{"compound": "clean Si(001)-2×1 at an in-plane strain of +1.5%", "system": "reaction Ge (second layer) + Si (top layer) → Ge (top layer) + Si (second layer) (direct exchange between the top two layers; the two bonded atoms swap places directly, with no adatom or vacancy to help), 2.44 nm² cell", "method": "transition-state theory on RPBE//r²SCAN+rVV10", "remark": "not checked against measurements; a bare dimer is flat rather than buckled in some state; a higher saddle may lie on the way; on this stretched face a flat dimer may be lower", "log10 of the rate constant in s⁻¹ at 400 °C": 1.0, "log10 of the rate constant in s⁻¹ at 600 °C": 3.8, "log10 of the rate constant in s⁻¹ at 800 °C": 5.7, "log10 of the rate constant in s⁻¹ at 1000 °C": 6.9}
{"compound": "dissociative (e,2e) ionization of gas-phase Si(SiH3)Cl2 to SiH3⁺ and neutral SiCl2", "method": "ωB97M-V//ωB97X-D3(BJ)", "remark": "not checked against measurements", "reaction threshold energy from thermochemistry at 0 K [eV]": 9.38}